First-principles data

With r2SCAN+rVV10, we obtain for polar orthorhombic (Pca21) Hf0.5Zr0.5O2 with Sr on 3.12% of the cation sites and compensating vacancies on 1.56% of the O sites (clamped to the polar phase's (001) plane at -2% biaxial strain, in its own lowest orientation, one quasi-random Zr16Hf15SrO63 cell) an average AIM (Bader) charge of Sr of 1.59 e, an average AIM (Bader) charge of Hf of 2.72 e, an average AIM (Bader) charge of Zr of 2.68 e and an average AIM (Bader) charge of O of -1.35 e.